{"formula": "VNi₉Ga₂", "sg": "P4/mmm", "xc": "r2SCAN meta-GGA", "d ln μ/d ln V of the magnetic moment μ": 1.87, "bulk modulus [GPa]": 216}
{"formula": "Mg₄Pd₂Ag", "sg": "R3̄m", "xc": "r2SCAN meta-GGA", "elastic tensor component C11 [GPa]": 119, "elastic tensor component C12 [GPa]": 62.4, "elastic tensor component C13 [GPa]": 49.9, "elastic tensor component C33 [GPa]": 102, "elastic tensor component C44 [GPa]": 27.6, "elastic tensor component C14 [GPa]": 1.6}
{"formula": "La₃NiGe₃", "sg": "C2/m", "xc": "r2SCAN meta-GGA", "net magnetic moment μ [μB/atom]": 0.15}
{"formula": "BaCu₂Te₂Se₆", "sg": "P1̄", "xc": "r2SCAN+rVV10", "elastic tensor component C44 [GPa]": 10.1, "elastic tensor component C55 [GPa]": 17.6, "elastic tensor component C66 [GPa]": 26.2, "elastic tensor component C14 [GPa]": 2.9, "elastic tensor component C15 [GPa]": -7.5, "elastic tensor component C16 [GPa]": 8.4}
{"formula": "Sr₆BiSb₂As", "sg": "P2₁/c", "xc": "r2SCAN + spin-orbit coupling", "valence-band spin-splitting energy [meV]": 0.00, "VB spin-splitting coefficient α [eV Å]": 0.00, "spin-orbit-induced spin splitting in the conduction band [meV]": 0.00, "CB spin-splitting coefficient α [eV Å]": 0.00}
{"formula": "Mn(BF₄)F", "sg": "C2/c", "xc": "r2SCAN+U", "bulk modulus B0 [GPa]": 25}
{"formula": "Hf₃VFe₄", "sg": "P4/mmm", "xc": "r2SCAN meta-GGA", "mean imaginary dielectric constant ε₂ due to interband transitions at wavelengths of 800 to 2500 nm": 29}
{"formula": "SrMgSi2", "sg": "Pnma", "xc": "r2SCAN meta-GGA", "density of electronic states at εF [per eV per atom]": 0.29}
{"formula": "Cs₃Sn₂I₄Cl₃", "sg": "Imm2", "case": "119Sn Mössbauer parameters", "xc": "r2SCAN+rVV10", "Sn IS vs. CaSnO₃ or SnO₂ [mm/s]": 4.03, "quadrupolar splitting for Sn [mm/s]": 0.38, "principal component of the electric field gradient at the tin site [×10²¹ V/m²]": -4.14, "EFG asymmetry (Sn)": 0.87}
{"formula": "Ti₃VNi₂", "sg": "Pmma", "xc": "r2SCAN meta-GGA", "bulk modulus B0 [GPa]": 146}
{"formula": "Au2ZnIn", "sg": "P4mm", "xc": "r2SCAN meta-GGA", "orbital-resolved DOS at EF for Au 5d (eV⁻¹ per Au atom)": 0.049, "orbital-resolved DOS at EF for Zn 3d (eV⁻¹ per Zn atom)": 0.005, "orbital-resolved DOS at EF for In 5s (eV⁻¹ per In atom)": 0.097, "orbital-resolved DOS at EF for In 5p (eV⁻¹ per In atom)": 0.29}
{"formula": "Ag₃PuBr₇", "sg": "Cm", "xc": "r2SCAN+rVV10", "electron effective mass along the b axis [mₑ]": 16, "electron effective mass me* at 8° from c [mₑ]": 18}
{"formula": "BiIn₃Te₄", "sg": "Immm", "xc": "r2SCAN+rVV10", "n(In 5p) per atom summed over filled states": 1.5, "n(Te 5s) per atom summed over filled states": 1.7, "occupied Te 5s band centre relative to EF [eV]": -11.57, "n(Te 5p) per atom summed over filled states": 4.3, "occupied Te 5p band centre relative to EF [eV]": -3.21}
{"formula": "C₈H₁₂MgN₂O₈", "sg": "P2₁/c", "xc": "r2SCAN+rVV10", "E_form [eV atom⁻¹]": -0.81}
{"formula": "CsCu₃S₂", "sg": "P3̄m1", "xc": "r2SCAN+rVV10", "theoretical band gap [eV]": 1.64}
{"formula": "Fr₂ZnF₄", "sg": "I4/mmm", "xc": "r2SCAN shifted to the HSE06 gap", "lowest photon energy with direct absorption coefficient α_dir ≥ 1 μm⁻¹ [eV]": 7.18, "theoretical optical absorption onset relative to Eg [eV]": 0.79, "lowest photon energy with direct absorption coefficient α_dir ≥ 10 μm⁻¹ [eV]": 7.73, "direct contribution to the absorption coefficient at 589 nm [per μm]": 0.00, "maximum theoretical PV efficiency for a 0.5-micrometer-thick absorber (direct absorption only) [%]": 0.0}